DFT results

Within HSE06+D3(BJ), Sn$_{5}$GeAs$_{6}$ in Cm (remark: doubtful: it includes the strain energy of another functional's geometry) is found to have a mixing enthalpy with respect to C2/m GeAs and C2/m SnAs of 8.145 meV atom⁻¹.